Computed values

crystal, system, method, remark, result
second transition state in the aqueous oxidation of the Si-Si bond of Si(OH)-Si under the dimer of a nine-atom cage cut from Si(100) and capped with H (a cluster model of silicon) by HO2⁻, "3 further explicit waters, etchant at 1 mol/L, multistep oxidation; at this point: Si-O forms, Si-Si breaks, O-O breaks and H transfer", B3LYP-D4/C-PCM, -, r(Si–Si_leaving) 2.565 Å; imaginary frequency magnitude 386 cm⁻¹
the reaction TiBr4* + AlH3* → AlH3Br* + TiBr3* on Al-terminated Al3Ti(110), -, r2SCAN+rVV10//rev-vdW-DF2, the same calculation in rev-vdW-DF2 missed its lab check; may include the slab's own magnetism; the program warned about an electronic state, transition-state energy relative to the separately adsorbed reactants 0.50 eV
Cl-covered Ge(111), "reaction Ge2H6(g) + Cl* → GeH3* + GeH3Cl(g) (exchange with a surface group; the two bonds swap partners) at a surface Ge atom, surface cell area 1.25 nm²", RPBE//r2SCAN+rVV10, not checked against measurements, energy of reaction between isolated reactants and isolated products -0.18 eV
gas-phase DI channel e⁻ + OsO2F → 2e⁻ + OsO2⁺ + F, -, B2GP-PLYP-D3(BJ)//ωB97X-D3(BJ), not checked against measurements, thermochemical threshold at 0 K 14.82 eV
"bilayer WS2 (0° twist, halfway between AbA BcB and AbA CaC)", "ε_biaxial = -2%, registry given bottom first, anions in caps", r2SCAN+rVV10, not checked against measurements, total energy minus that of the AbA BcB stacking sequence 12.68 meV per unit cell; vertical separation between the closest atomic planes of neighboring layers 3.259 Å
vacuum-separated HfO2 (100) slab containing 2 cation planes and constructed from the non-centrosymmetric orthorhombic structure (space group Pca2_1), "polar axis: c, surface substitution: one O by 2 F, substitutions per face: 2, cell area: 25 Å²", one-shot HSE06 on r2SCAN+rVV10 orbitals and geometries, not checked against measurements, "surface energy σ (mean of both faces, relative to the crystal and free HF and H2O at 0 K) -1.07 J/m2; energy with respect to the bulk monoclinic (P21/c) phase and isolated HF and H2O molecules at 0 K -775.6 meV per cation; bulk energy of the parent phase with respect to monoclinic P21/c bulk 71.9 meV per cation"
gas-phase dissociative electron attachment e⁻ + RuCpCl → RuCp⁻ + Cl, -, B2GP-PLYP-D3(BJ)//ωB97X-D3(BJ), not checked against measurements; a ground state's spin is unsure, thermochemical threshold at 0 K 4.62 eV
amorphous oxide with a metal composition of In:Ga:Zn = 1:2:1, "O atom (neighbours Ga at 1.88 Å (which has 5 O), Zn at 1.89 Å (3 O), Zn at 2.11 Å (4 O), In at 2.36 Å (6 O); 2.41 Å from the defect) at an O vacancy holding one H (charge +1; as H on metal; the missing O was bonded to 1 Ga and 3 Zn; nearest metals Zn at 1.7 Å, Zn at 1.9 Å, Zn at 2.1 Å, Ga at 2.7 Å and In at 3.5 Å)", HSE06 ΔSCF on r2SCAN geometries, "not checked against measurements; a learned potential made the glass; without the cell's charged background, about 0.2 eV higher per unit of positive charge", ΔBE(O 1s) relative to the O mean in the defect-free film -0.13 eV